Compound & Space group & System & Theory & Remark & Result \\
\hline
Hg3Zn3TeS2Se3 & P31m & - & Stillinger-Weber (force field) & - & C$_{44}$ 23.60 GPa; Voigt-Reuss-Hill Poisson ratio ν$_{VRH}$ 0.325; longitudinal wave velocity of the polycrystalline aggregate 3.886 km s⁻¹; transverse wave speed c$_T$ in a polycrystalline solid 1.979 km s⁻¹; Debye temperature derived from elastic moduli 225.1 K \\
TaHf2N3 & P-6m2 & - & GGA-PBEsol & - & average volume per atom 11 Å^3/atom \\
GeSi$_2$N$_4$ & Pm & -1.5% [100] uniaxial strain & GGA-PBEsol & - & harmonic mean of the directional hole effective masses 1.150 m0; energy relative to the unstrained structure 2.050 meV per atom; uniaxial stress (tension positive) -3.789 GPa \\
RuCoNiAl6 & P-3m1 & P-3m1 order with 33% unlike pairs & GGA-PBEsol & - & formation energy -0.3 eV/atom \\
Sr$_2$BiVO$_6$ & P4/mmm & - & GGA-PBEsol & not the ground state & density 6.331 g cm⁻³; mean NN distance 2.119 Å; lattice parameter along the a axis 4.142 Å; unit-cell edge length c 8.118 Å; ⟨d⟩ from the Bi site to its 6 NNs 2.133 Å \\
YNiPdAl$_3$ & P6$_3$/mmc & - & PET-OMat-S (machine-learned potential) & - & lowest zone-center optical phonon frequency (negative if imaginary) 80.74 cm^-1 \\
AlB3N3P & P3m1 & - & GFN1-xTB (tight binding) & - & lowest zone-center optical phonon frequency (negative if imaginary) -60.19 cm^-1 \\
TiTaC2 & P4/mmm & - & RPBE & - & DOS near E$_F$ (about ±0.2 eV) 0.294 states/eV per atom; average electron speed at the Fermi level 6.930 10⁵ m/s \\
NbAsBr & P3m1 & at the lattice parameters of NbPBr & rev-vdW-DF2 & - & DOS near E$_F$ (about ±0.2 eV) 0.759 states/eV per atom \\
MgZn$_4$O$_5$ & I$\bar{4}$ & - & GGA-PBEsol & - & lattice parameter along the a axis 7.207 Å; unit-cell edge length c 4.559 Å; density 5.129 g cm⁻³; mean NN distance 1.970 Å; shortest Zn–neighbor distance in the first coordination shell 1.973 Å; longest Zn bond length in the first coordination shell 1.979 Å \\
CaPbZrTiO6 & Aem2 & - & GGA-PBEsol & - & average volume per atom 13 Å^3/atom \\
InAl2P3 & Imm2 & on the lattice of InAl2As3 & GGA-PBE & - & mean NN distance 2.500 Å; ⟨d⟩ from the P site to its 4 NNs 2.545 Å \\